Calculated properties

acid hydrolysis of the Si–C bond in the low-k organosilicate cluster model Si(OSiH3)2(OH)-CH3 by aqueous H3O⁺, 3 further explicit waters, etchant at 1 mol/L, an alternative to the lowest path found, direct path with no adduct by PBE0-D3(BJ)/SMD//B3LYP-D4 (remark: this method missed its lab check; rough, as a constrained structure stands in for a saddle; probably too high, as the hydronium must stay beside the bond) → Gibbs energy barrier at 25 °C (largest rise from the reactants or any minimum reached first) 185.9 kJ/mol
self-trapped holes (a peroxide at charge +2) in amorphous InGaZnO4 of low density (4.75 g/cm³), on atoms within a few Å of an O site at the top of the valence band, originally bonded to Zn at 1.85 Å, Zn at 1.91 Å, In at 2.08 Å, Fermi level at the conduction band minimum, against the perfect film by DD-PBE0 (remark: a learned potential made the glass; not checked against measurements, and a related check on crystals missed; a single hole may be bound too weakly; one site in one model; includes a lasting rearrangement of the glass) → formation energy (charge +1) 2.81 eV